Calculated properties

formula & space group & theory & remark & formation energy [eV per atom] \\
\hline
Ag$_{2}$AlTi & Cmcm & PET-OMat-S (machine-learned potential) & - & -0.1 \\
ordered BaZr$_{0.5}$Ti$_{0.5}$N$_{2}$ & P4mm & LDA & - & -1.6 \\
CaRu$_{2}$S$_{6}$ & P$\bar{3}$1m & LDA & doubtful: it includes the strain energy of another functional's geometry & -0.8 \\
Cs2GeP2 & Ibam & MACE-MPA-0+D3(BJ) (machine-learned potential) & - & -0.4 \\
AgCaS$_{3}$Y & C2/m & SG4 & - & -1.6 \\
O$_{4}$PbSi & C222$_{1}$ & WC & doubtful: it includes the strain energy of another functional's geometry & -1.6 \\
ordered ZnS$_{0.2}$Te$_{0.8}$ & R3m & r2SCAN & - & -0.6 \\
BiK$_{2}$Li$_{4}$Sb & Pmm2 & r2SCAN & - & -0.7 \\
BaCaBO3F & P-6 & SevenNet-l3i5 (machine-learned potential) & - & -3.1 \\
InLiSe$_{2}$ & P$\bar{4}$m2 & r2SCAN+D3(BJ) & - & -1.0 \\
Ag$_{2}$HgSSnTe$_{3}$ & Cm & optB86b-vdW & - & -0.1 \\
Ag$_{2}$Br$_{4}$Pb & C2/m & LDA & doubtful: it includes the strain energy of another functional's geometry & -0.7 \\
AsLaNi & I4$_{1}$md & r2SCAN & - & -1.2 \\
ClN$_{3}$Sr & P2$_{1}$/m & HSE06 & doubtful: it includes the strain energy of another functional's geometry & -0.9 \\
Ge3SiO8 & Immm & r2SCAN+rVV10 & - & -2.2 \\
Ag$_{2}$AlBaSn & Imm2 & PET-OMat-S (machine-learned potential) & - & -0.3 \\
Nb$_{5}$Pt & Cmmm & r2SCAN & - & -0.3 \\
Cd$_{2}$Cs$_{2}$SSe$_{2}$ & C2/m & PET-OMAD-S (machine-learned potential) & - & -0.9 \\
PtZn$_{2}$Zr & F$\bar{4}$3m & rSCAN & doubtful: it includes the strain energy of another functional's geometry & -0.6 \\
AlGaSeTe$_{3}$Zn & P1 & r2SCAN & - & -0.6 \\
Si$_{2}$TiW & Imm2 & HSE06 & - & -0.3 \\
ordered Mg$_{0.75}$Zn$_{0.25}$O & P$\bar{4}$3m & LDA & - & -2.6 \\
AsP$_{2}$RbZn$_{4}$ & P4/mmm & PBEsol & - & -0.3 \\
As$_{7}$Ga$_{3}$In$_{4}$ & R3m & r2SCAN & - & -0.4 \\